DFT results

Calculations on an isolated Pt adatom on Au(100) with transition-state theory on RPBE with r²SCAN+rVV10's prefactor (remark: the same calculation in r2SCAN+rVV10 missed its lab check on barriers; the prefactor is assumed, and may be tenfold off) yield an adatom-surface atom exchange rate per path at 25 °C of 1.3e+10 s⁻¹ and an adatom-surface atom exchange rate per path at 100 °C of 3.7e+10 s⁻¹.
With transition-state theory on PBEsol, we obtain for Mo/Al(111) (single adatom, 3% biaxial compression) (remark: not checked against measurements; the adatom is metastable, as it's lower once it enters or rearranges the surface; functionals disagree on its spin; the prefactor is assumed, and may be tenfold off) an adatom-surface atom exchange rate per path at 25 °C of 0.0027 s⁻¹, an adatom-surface atom exchange rate per path at 100 °C of 4.1 s⁻¹, an adatom-surface atom exchange rate per path at 250 °C of 19000 s⁻¹ and an adatom-surface atom exchange rate per path at 400 °C of 2.2e+06 s⁻¹.
Calculations on the W monomer on Cu(100) with a quarter of the first-layer atoms replaced by Pt with transition-state theory on RPBE (remark: not checked against measurements; the search for paths was incomplete; a lower route may have been missed; a lower site may have been missed; the adatom is metastable, as it's lower once it enters or rearranges the surface; a saddle lies slightly off the traced path; functionals disagree on its spin; the added element's arrangement is assumed; the prefactor is assumed, and may be tenfold off) yield an adatom-surface atom exchange rate per path at 25 °C of 1.5e+06 s⁻¹, an adatom-surface atom exchange rate per path at 100 °C of 3.9e+07 s⁻¹, an adatom-surface atom exchange rate per path at 250 °C of 1.8e+09 s⁻¹ and an adatom-surface atom exchange rate per path at 400 °C of 1.6e+10 s⁻¹.